compound; space group; case; functional; remark; surface energy [J/m²]; expt.
CaAgZn; C2/m; (001) surface, 5.3 Å film; PET-OMat-S (machine-learned potential); -; 0.5; -
Ti2GeSi3; P2/c, No. 13; (001)-oriented surface, t_film = 4.3 Å; DFT-PBEsol; -; 1.9; -
Sc2In2AlN5; Imm2, No. 44; (010)-oriented surface, t_film = 4.5 Å; DFT-PBEsol; -; 1.0; -
HfO2; Pca21; (010) surface, 5.1 Å film; MACE-MPA-0 (machine-learned potential); -; 1.4; -
hcp cobalt; P6_3/mmc, No. 194; (0001)-oriented surface, t_film = 9.9 Å; SevenNet-0 (machine-learned potential); -; 1.8; Co (β (HCP), P63/mmc): mean surface energy 2.1 J/m²
vacancy-ordered double perovskite cesium hexachlorostannate; Fm-3m, No. 225; (111)-oriented surface, t_film = 6.0 Å; DFT-PBEsol; -; 0.1; -
alpha-cesium chloride; Pm-3m, No. 221; (110)-oriented surface, t_film = 5.7 Å; DFT-r2SCAN; doubtful: it includes the strain energy of another functional's geometry; 0.2; -
SnPbGe2; Pmn2_1, No. 31; (100)-oriented surface, t_film = 8.8 Å; DFT-PBEsol; -; 0.7; -
Sc2TiSiO7; Cm; (010) surface, 4.3 Å film; DFT (LDA); -; 1.6; -
HfNi2Si2; I4/mmm, No. 139; (100)-oriented surface, t_film = 5.6 Å; DFT-PBEsol; -; 2.5; -
TiTaC2; R-3m, No. 166; (10-10)-oriented surface, t_film = 3.6 Å; DFT-PBEsol; -; 3.3; -
LaY; P3m1, No. 156; (11-20)-oriented surface, t_film = 5.5 Å; SevenNet-0 (machine-learned potential); -; 0.5; -
VMoN2; P-6m2, No. 187; (11-20)-oriented surface, t_film = 8.5 Å; DFT (LDA); doubtful: it includes the strain energy of another functional's geometry; 3.1; -
yttrium orthoaluminate perovskite; -; (100)-oriented surface, t_film = 8.0 Å; revPBE; doubtful: it includes the strain energy of another functional's geometry; 1.2; -
Ta2AsP; Imm2, No. 44; (010)-oriented surface, t_film = 6.8 Å; DFT (LDA); doubtful: it includes the strain energy of another functional's geometry; 2.9; -
AuSn2; Fm-3m, No. 225; (111)-oriented surface, t_film = 3.8 Å; PET-OMat-S (machine-learned potential); -; 0.3; -
zinc silicate (Zn2SiO4); Pbam, No. 55; (010)-oriented surface, t_film = 9.4 Å; r²SCAN+D3(BJ); -; 1.4; -
Pb4SnSeTe4; R3m, No. 160; (11-20)-oriented surface, t_film = 6.9 Å; SCAN; doubtful: it includes the strain energy of another functional's geometry; 0.4; -
CaAlAs; P3m1; (11-20) surface, 4.0 Å film; DFT-r2SCAN; doubtful: it includes the strain energy of another functional's geometry; 0.8; -
wurtzite indium phosphide; P6_3mc, No. 186; (10-10)-oriented surface, t_film = 7.1 Å; PBE+D3; -; 0.7; InP (F-43m): surface energy 0.86 J/m² (single crystal, (110) face, indentation bend fracture)
NbRu2Ti; Fm-3m, No. 225; (110)-oriented surface, t_film = 8.7 Å; DFT-PBE; doubtful: it includes the strain energy of another functional's geometry; 2.1; -
MgCdSe2; I-42d, No. 122; (110)-oriented surface, t_film = 4.2 Å; DFT-PBE; doubtful: it includes the strain energy of another functional's geometry; 0.4; -
PdNiSi; P-62m, No. 189; (10-10)-oriented surface, t_film = 15.8 Å; DFT-PBEsol; -; 2.1; -
Hf3TiO8; Immm, No. 71; (001)-oriented surface, t_film = 10.1 Å; MACE-MPA-0 (machine-learned potential); -; 0.9; -
Co2Ni2Cu; R-3m; (10-11) surface, 8.5 Å film; MACE-MPA-0 (machine-learned potential); -; 2.4; -
L12 PtAu3; Pm-3m, No. 221; (111)-oriented surface, t_film = 4.7 Å; DFT-PBE; -; 1.3; -
CoNi2Si6; I4/mmm, No. 139; (100)-oriented surface, t_film = 5.7 Å; DFT-PBE; doubtful: it includes the strain energy of another functional's geometry; 1.5; -
PtNiSi2; Pmc21; (010) surface, 11.7 Å film; PET-OMat-S (machine-learned potential); -; 1.8; -
wurtzite indium antimonide; P6_3mc, No. 186; (10-10)-oriented surface, t_film = 15.9 Å; WC; doubtful: it includes the strain energy of another functional's geometry; 0.4; -
SrCu2Sb2; P4/nmm, No. 129; (100)-oriented surface, t_film = 9.0 Å; optB88-vdW; doubtful: it includes the strain energy of another functional's geometry; 0.7; -
molybdenum diphosphide (MoP2); C2/m, No. 12; (100)-oriented surface, t_film = 7.4 Å; SevenNet-l3i5 (machine-learned potential); -; 1.3; -
Pt2Mo-type VNi2; Immm, No. 71; (001)-oriented surface, t_film = 15.0 Å; WC; doubtful: it includes the strain energy of another functional's geometry; 3.0; -